DFT results

| formula | symmetry | method | volume [Å³ per atom] |
|---|---|---|---|
| SiB2O5 | C2, No. 5 | HSE06 hybrid DFT | 15 |
| PbHf2O6 | P42/mnm, No. 136 | r2SCAN meta-GGA | 13 |
| NaNi12B6 | R-3m, No. 166 | DFT (PBE) | 10 |
| Li2CrTiO4 | Imma, No. 74 | r2SCAN meta-GGA | 9 |